Q: What does LDA give for a sheet of Pt3SSe2Te3 (remark: doubtful)?
A: The work function φ is 5.32 eV.

Q: What does LDA give for a sheet of Cd2SnGeS4 (constrained to the Pb2SnGeS4 lattice) (remark: doubtful)?
A: The work function φ is 4.81 eV.

Task: estimate the PBE+D3(BJ) result for a sheet of Mo3SnSe8 (remark: doubtful).
Answer: work function φ 5.19 eV

Q: What does PBEsol give for a sheet of MoVS4 (uniaxial strain of +2% in the sheet plane, transverse to the shortest primitive vector, no Poisson relaxation)?
A: The work function φ is 6.02 eV.

Q: What does PBE give for a sheet of ZrSnSe4 (constrained to the TiSnSe4 lattice)?
A: The work function φ is 5.55 eV.

Task: estimate the PBE result for a sheet of TiSTe (constrained to the HfSTe lattice).
Answer: work function φ 5.32 eV

Task: estimate the PBE result for a sheet of TiSnPTe2.
Answer: work function φ 4.81 eV

Q: What does PBEsol give for a sheet of TaMoS4 (uniaxially strained in-plane by +0.5%, normal to a shortest lattice vector)?
A: The work function φ is 5.98 eV.

Task: estimate the PBEsol result for a sheet of PbGeS2Se2 (constrained to the SnGeS2Se2 lattice) (remark: doubtful).
Answer: work function φ 5.48 eV

Task: estimate the PBEsol result for a sheet of Hf2Ti2S4TeSe3 (-1.5% uniaxial strain along a shortest lattice vector) (remark: doubtful).
Answer: work function φ 5.36 eV

Task: estimate the LDA result for a sheet of NiSe.
Answer: work function φ 4.86 eV

Q: What does WC give for a sheet of MoReSe4?
A: The work function φ is 4.29 eV.

Task: estimate the MS2 result for a sheet of TiZrSe2Te2 (constrained to the HfZrSe2Te2 lattice) (remark: doubtful).
Answer: work function φ 4.92 eV

Task: estimate the r²SCAN result for a sheet of ZrTe2 (uniaxial strain of +1% parallel to the shortest primitive vector).
Answer: work function φ 4.93 eV

Task: estimate the LDA result for a sheet of MnFeSSe (+2.4% uniaxial strain in its plane, at right angles to a shortest lattice vector) (remark: doubtful).
Answer: work function φ 4.72 eV

Q: What does HSE06 give for a sheet of MoSSe (remark: doubtful: this k-mesh is coarse for a metal)?
A: The work function φ is 4.77 eV.

Q: What does PW91 give for a sheet of NbSSe (both in-plane lattice constants changed by +2%) (remark: doubtful)?
A: The work function φ is 5.96 eV.

Q: What does PBE give for a sheet of TaS2?
A: The work function φ is 5.07 eV.

Q: What does r²SCAN give for a sheet of Re2S2SeTe (remark: doubtful)?
A: The work function φ is 3.85 eV.

Task: estimate the PBEsol result for a sheet of AuC12.
Answer: work function φ 4.60 eV

Task: estimate the PBE result for a sheet of WV2S6 (constrained to the WMo2S6 lattice).
Answer: work function φ 5.88 eV

Task: estimate the LDA result for a sheet of HfNbS4 (both in-plane lattice constants changed by +2%).
Answer: work function φ 5.66 eV

Task: estimate the LDA result for a sheet of VPBr (remark: doubtful).
Answer: work function φ 4.34 eV

Q: What does PBEsol give for a sheet of ZrSeTe (both in-plane lattice constants changed by +1.5%)?
A: The work function φ is 4.94 eV.